Simulation summary

SrCN2(01-12) [R-3m] deposited on InSb(110) [F-43m] | r2SCAN+rVV10 | work of separation 0.367 J/m² | shortest distance across 2.28 Å | interface dipole -0.813 eV
P-6m2 MoP(0001) on P63/mmc CaIn2P2(0001) | r2SCAN+rVV10 (remark: this method failed a lab check: work of separation) | work of separation 2.62 J/m²
R-3m Pt2Te3(0001) on Fm-3m Cu(111) | r2SCAN+rVV10 | work of separation 1.37 J/m² | shortest distance across 2.50 Å | contact potential -0.357 eV
YSi2(11-20) [P6/mmm] deposited on CuGaO2(01-12) [R-3m] | r2SCAN+rVV10 (remark: this method failed a lab check: work of separation) | work of separation 0.859 J/m²
P63/mcm Ti5Si3(10-11) on P4/mmm FePd(100) | r2SCAN+rVV10 | work of separation 3.70 J/m² | shortest distance across 2.35 Å | contact potential -0.202 eV
Cmcm InVO4(010) on P63/mmc MoSe2(0001) | r2SCAN+rVV10 | work of separation 0.284 J/m² | shortest distance across 3.08 Å | interface dipole 1.39 eV
AlF3(10-14) [R-3c] deposited on Li2ZrF6(10-10) [P-31m], lattice match 2 | r2SCAN+rVV10 | work of separation 0.994 J/m² | shortest distance across 1.76 Å | interface dipole 3.33 eV
AuZn(111) [Pm-3m] deposited on InS(010) [Pnnm] | r2SCAN+rVV10 (remark: this method failed a lab check: work of separation) | work of separation 1.12 J/m²
Pnma CaZrO3(010) on Fm-3m LiF(100) | r2SCAN+rVV10 | work of separation 1.05 J/m² | shortest distance across 1.98 Å | interface dipole 0.792 eV
ScPtSb(110) [F-43m] deposited on Si(100) [Fd-3m], lattice match 3 | r2SCAN+rVV10 | work of separation 2.20 J/m² | shortest distance across 2.35 Å | interface dipole -0.640 eV
Pm-3m TmAu(111) on Fm-3m Cu(111) | r2SCAN+rVV10 | work of separation 2.64 J/m² | shortest distance across 2.58 Å | contact potential -1.27 eV
Cmcm NbB(001) on P-62m TaN(10-11) | r2SCAN+rVV10 | work of separation 3.69 J/m² | shortest distance across 1.53 Å | contact potential -0.560 eV
NbRh3(110) [Pm-3m] deposited on BaMg2As2(0001) [P-3m1] | r2SCAN+rVV10 (remark: this method failed a lab check: work of separation) | work of separation 2.73 J/m²
ScAlN2(010) [Pmc21] [wurtzite (10-10)] deposited on NdN(100) [Fm-3m], lattice match 2 | r2SCAN+rVV10 | work of separation 1.31 J/m² | shortest distance across 2.26 Å | interface dipole 0.219 eV
SiGe(110) [F-43m] deposited on Rb2P3(001) [Fmmm] | r2SCAN+rVV10 | work of separation 0.420 J/m² | shortest distance across 3.41 Å | interface dipole 3.68 eV
RuIn3(101) [P42/mnm] deposited on InP(110) [F-43m] | r2SCAN+rVV10 | work of separation 1.50 J/m² | shortest distance across 2.43 Å | interface dipole -0.445 eV
SiC(111)B [F-43m] deposited on MoS2(0001) [R3m] | r2SCAN+rVV10 | work of separation 0.632 J/m² | shortest distance across 2.27 Å | interface dipole 0.274 eV
Fm-3m TaC(100) on Fm-3m TaN(100) | r2SCAN+rVV10 | work of separation 3.56 J/m² | shortest distance across 2.23 Å | contact potential 0.494 eV
Fd-3m YNi2(100) on P63/mmc MnAs(10-11) | r2SCAN+rVV10 | work of separation 2.72 J/m² | shortest distance across 2.31 Å | contact potential 0.460 eV
HfSe3(101) [P21/m] deposited on AlAs(110) [F-43m], lattice match 2 | r2SCAN+rVV10 | work of separation 0.446 J/m² | shortest distance across 2.46 Å | interface dipole 0.452 eV
BN(0001) [P63/mmc] deposited on Ge(100) [Fd-3m], lattice match 2 | r2SCAN+rVV10 | work of separation 0.245 J/m² | shortest distance across 3.28 Å | interface dipole -0.294 eV
Pm-3m MgAu(100) on Cmce LaOS(111) | r2SCAN+rVV10 (remark: this method failed a lab check: work of separation) | work of separation 1.69 J/m²
Pd(111) [Fm-3m] deposited on ThSiO4(100) [I41/amd] | r2SCAN+rVV10 (remark: this method failed a lab check: work of separation) | work of separation 1.23 J/m²
P63mc GaN(0001)A on Fd-3m Si(111), fit 4 | r2SCAN+rVV10 | work of separation 3.42 J/m² | shortest distance across 1.71 Å | interface dipole 0.965 eV
HoAs(100) [Fm-3m] deposited on W(110) [Im-3m], lattice match 4 | r2SCAN+rVV10 | work of separation 2.55 J/m² | shortest distance across 2.55 Å | contact potential -0.948 eV
Pt(111) [Fm-3m] deposited on Ag3Sn(100) [Pmmn] | r2SCAN+rVV10 | work of separation 2.99 J/m² | shortest distance across 2.62 Å | contact potential 1.32 eV
Ag3Sn(001) [Pmmn] deposited on MoO2(100) [P42/mnm] | r2SCAN+rVV10 | work of separation 0.764 J/m² | shortest distance across 2.14 Å | contact potential -1.78 eV
InSb(110) [F-43m] deposited on RbHoSe2(10-14) [R-3m] | r2SCAN+rVV10 | work of separation 0.380 J/m² | shortest distance across 2.81 Å | interface dipole 0.869 eV
P63/mmc Mg(0001) on R-3m LiPb(10-11) | r2SCAN+rVV10 | work of separation 1.13 J/m² | shortest distance across 2.90 Å | contact potential -0.160 eV
ZrO2(110) [P21/c] deposited on HfZrO4(110) [P-1] [baddeleyite (110)] | r2SCAN+rVV10 | work of separation 3.50 J/m² | shortest distance across 2.05 Å | interface dipole -0.0397 eV
P41212 Ti5Si4(001) on Fm-3m PtSn2(110), fit 2 | r2SCAN+rVV10 | work of separation 2.33 J/m² | shortest distance across 2.33 Å | contact potential -0.579 eV
BeO2H2(001) [P212121] deposited on SnO2(100) [P42/mnm] | r2SCAN+rVV10 | work of separation 1.35 J/m² | shortest distance across 1.62 Å | interface dipole -0.793 eV